DFT results

At the transition-state theory on optB88-vdW//r2SCAN+rVV10 level, the reaction [C2H5S]* + Ru(EtCp)2 → EtCp* + [C2H5S]Ru(EtCp) (Ru(EtCp)2 = bis(ethylcyclopentadienyl)ruthenium) at a full inhibitor layer of diethyl sulfide (bound by Et2S → C2H5S* + C2H5*; 2.2 per nm²) on clean TiN(100) surface (surface cell area 1.78 nm², p = 10 Pa) (remark: not checked against measurements; an unconfirmed saddle; the product can fall back, so it assumes a further step that takes 1 s; the separated products may be too high; with estimated vibrations) shows a log₁₀ of the net reaction rate per surface site (s⁻¹) at 150 °C, side reactions ignored of -18.6, a log₁₀ of the net reaction rate per surface site (s⁻¹) at 250 °C, side reactions ignored of -17.7 and a log₁₀ of the net reaction rate per surface site (s⁻¹) at 350 °C, side reactions ignored of -16.0.